{"compound": "B-covered Mo(111) surface (atomic B adlayer)", "system": "1.2 nm² cell", "method": "rev-vdW-DF2", "work function (11.6 per nm²) [eV]": 5.13, "mean Bader charge per adsorbate (11.6 per nm²) [e]": -0.50, "work function (17.5 per nm²) [eV]": 5.17, "mean Bader charge per adsorbate (17.5 per nm²) [e]": -0.41, "work function (23.3 per nm²) [eV]": 4.88, "mean Bader charge per adsorbate (23.3 per nm²) [e]": -0.36}
{"compound": "α-Al2O3", "space_group": "R-3c", "system": "S on O's site, net spin 0 μB at charge +4 and 1 μB at charge +3", "method": "DD-r2SCAN", "remark": "it has rearranged away from the named sites; one charge is never the lowest (negative U); an unsure charge correction; such values missed their lab check", "vertical emission energy if radiative (electron capture at charge +4) [eV]": 3.06, "vertical photoionization energy (electron release from charge +3) [eV]": 8.52, "vertical emission energy if radiative (hole capture at charge +3) [eV]": 1.63, "vertical photoionization energy (hole release from charge +4) [eV]": 7.08}
{"compound": "N-Ga3 dangling bond near the polar GaN/Si3N4 interfaces", "system": "1.0 Å into the GaN from interface 2, the N face, (000-1), of GaN against Si3N4, Fermi level at the VBM of GaN, against H2 molecules", "method": "HISS", "remark": "one site in one model; not checked against measurements", "formation energy from the H-passivated site (charge 0) [eV]": 2.62, "formation energy from the H-passivated site (charge -1) [eV]": 4.38}
{"compound": "wurtzite BeO", "space_group": "P63mc", "system": "Co on Be's site", "method": "DD-RSH-CAM", "distance from the Co atom to its nearest neighbour, O (charge -1) [Å]": 1.94, "displacement of the Co atom from the lattice site (charge -1) [Å]": 0.08, "distance from the Co atom to its nearest neighbour, O (charge -2) [Å]": 1.95, "displacement of the Co atom from the lattice site (charge -2) [Å]": 0.21, "distance from the Co atom to its nearest neighbour, O (charge -3) [Å]": 2.00, "displacement of the Co atom from the lattice site (charge -3) [Å]": 0.26}
{"compound": "CoCl2 (10-14) surface", "system": "reaction Co(acac)2* → Co vacancy + Co(acac)2(g) at a top Co atom (originally bonded to 5 Cl), 1.49 nm² cell", "method": "HSE06-D3(BJ)//r2SCAN+rVV10", "remark": "not checked against measurements; another spin state is close in energy", "desorption energy of the etch product [eV]": 1.91}
{"compound": "amorphous In-Ga-Zn oxide (In:Ga:Zn = 1:2:1)", "system": "O atom (neighbours Zn at 1.87 Å (which has 3 O), Ga at 1.88 Å (5 O), Zn at 2.09 Å (4 O), In at 2.36 Å (6 O); 2.41 Å from the defect) at an O vacancy (charge +2; the missing O was bonded to 1 Ga and 3 Zn; nearest metals Zn at 2.2 Å, Zn at 2.4 Å, Ga at 2.7 Å, Zn at 2.9 Å and In at 3.5 Å)", "method": "r2SCAN with half a core hole", "remark": "such values missed their lab check; a learned potential made the glass", "shift of the onset of the O K-edge absorption (relative to the same atom without the defect) [eV]": 0.20, "shift of the centroid of the O K-edge absorption (relative to the same atom without the defect) [eV]": -0.28}
{"compound": "F segregated at the Σ5 (310)[001] symmetric tilt grain boundary in fcc Rh", "system": "one solute atom per 0.91 nm²", "method": "DFT-r2SCAN", "remark": "this method missed its lab check", "segregation energy from a substitutional site in bulk Rh (negative if bound) (most stable site) [eV]": -1.51}
{"compound": "gas-phase reaction Cr(iPr-amd)3 → Cr(iPr-amd)2 + iPr-amd", "system": "iPr-amd: N,N'-diisopropylacetamidinato", "method": "a collision-limit estimate on r2SCAN-D4//PBE0-D3(BJ)", "remark": "not checked against measurements", "log10 of an upper bound on the high-pressure rate constant in s⁻¹ (200 °C)": -11.2, "log10 of an upper bound on the high-pressure rate constant in s⁻¹ (300 °C)": -5.3, "log10 of an upper bound on the high-pressure rate constant in s⁻¹ (400 °C)": -1.1}
{"compound": "tetragonal Ti2N (dititanium nitride)", "space_group": "P4_2/mnm", "system": "W_i migration", "method": "PBEsol on r2SCAN geometries", "remark": "not checked against measurements", "migration barrier (along [110]) [eV]": 0.88, "migration barrier (in all three dimensions) [eV]": 0.99, "solution energy at the highest saddle (against bulk W) [eV]": 6.92, "energy of the true interstitial above the lowest form, where it takes a host atom's site [eV]": 0.63, "migration barrier as a true interstitial, never resting on a host atom's site [eV]": 0.35}
{"compound": "vacuum-separated ZrO2 (111) slab containing 5 cation planes and constructed from the non-centrosymmetric orthorhombic structure (space group Pca2_1)", "system": "polar axis c, with 4 H2O taken up on each face per 46 Å² cell", "method": "one-shot HSE06 on r2SCAN+rVV10 orbitals and geometries", "remark": "the same calculation in r2SCAN+rVV10 missed its lab check; includes the effect of the field from its faces' net charge", "energy change from the bare film (per H2O taken up, negative if favorable) [eV]": -0.965}
{"compound": "β-Si3N4(10-10) surface with 4.5 NH2/nm² and 4.5 NH/nm²", "system": "reaction NH2* + H2S → SH* + NH3 (surface group's replacement), 1.32 nm² cell", "method": "r2SCAN+rVV10", "remark": "not checked against measurements", "activation barrier (from an intermediate) [eV]": 0.98, "transition-state energy (relative to the separated reactants) [eV]": 0.47, "reverse barrier (from the adsorbed products) [eV]": 0.67, "overall barrier (largest rise from any state to a later one, desorption included) [eV]": 0.98}
{"compound": "amorphous SiO2 with 4.1 OH/nm²", "system": "reaction C4H10O3P* + H* → C4H10 + HO3P* at a full inhibitor layer of butylphosphonic acid (bound by BuPO3H2 + OH* → PC4H10O3* + H2O; 3.4 per nm²), 1.45 nm² cell", "method": "r2SCAN+rVV10", "remark": "this method missed its lab check on layers' densities and losses; one patch of a glass that a learned potential made; the slab has a lower form", "activation barrier [eV]": 3.32}
{"compound": "m-hafnium oxide", "system": "Ta in an interstitial position (Ta_i), charge 0, spin 1/2, about C1 symmetry, nucleus: O with 4 Hf at 2.11 to 2.26 Å, 3.29 Å from the atom with the most spin", "method": "DFT-HSE06", "isotropic ¹⁷O hyperfine coupling a [MHz]": -17.0, "axial ¹⁷O hyperfine coupling b (A∥ = a + 2b) [MHz]": -3.55, "quadrupole coupling eQVzz/h of ¹⁷O [MHz]": -1.03, "field-gradient asymmetry η": 0.14, "net spin on the atom (in its Voronoi cell) [electrons]": 0.051, "net s spin on the atom (in its PAW sphere) [electrons]": 0.002}
{"compound": "amorphous InGaZnO_x (In/Ga/Zn molar ratio 2/3/1)", "system": "O atom (bonded to 1 In and 2 Ga; 3.19 Å from the defect) at an O vacancy (charge 0; the missing O was bonded to 1 In and 2 Ga; nearest metals Ga at 1.4 Å, Ga at 1.7 Å, In at 2.3 Å, Ga at 3.5 Å and Zn at 3.6 Å)", "method": "DFT-r2SCAN", "remark": "such values missed their lab check; a learned potential made the glass", "quadrupole coupling C_Q of ¹⁷O [MHz]": 6.06, "field-gradient asymmetry η": 0.21}
{"compound": "SiH4 adsorbed on fluorinated anatase TiO2(101), with 5.2 terminal F and 5.2 bridging F per nm²", "system": "coverage 0.86 per nm², intact", "method": "ωB97M-V//r2SCAN+rVV10", "remark": "not checked against measurements", "adsorption energy (negative if bound) [eV]": -0.20}
{"compound": "Si substituting for Mo at the asymmetric 60° grain boundary (-9 3 4)/(-5 -1 20) in C11b MoSi2", "system": "lowest arrangement found, 6.63 antisite atoms per nm²", "method": "r2SCAN + Landauer transport", "remark": "this method missed its lab check on pure metals' clean boundaries; includes any change in the boundary's own structure; a lower structure may exist; sensitive to the cell, as the crystal has few channels", "specific resistance added to the clean boundary's [fΩ m²]": 9.3}